{"formula": "WBiLuO₆", "sg": "C2/m", "xc": "HSE06 hybrid DFT", "volume [Å³/atom]": 13.3}
{"formula": "Ni2In-type FeMnGe", "xc": "DFT (PBE)", "density [g/cm³]": 8.07, "energy above competing phases [meV/atom]": 51, "cohesive energy [eV/atom]": 4.24, "states at Fermi level [per eV per atom]": 0.80}
{"formula": "Th₃Bi₂La₂O₁₂", "sg": "I4/mmm", "case": "no spin", "xc": "r2SCAN+rVV10", "volume [Å³/atom]": 15.8}
{"formula": "AgCsBr₂", "sg": "Cmcm", "xc": "r2SCAN meta-GGA", "shear modulus [GPa]": 7, "Young's modulus [GPa]": 19}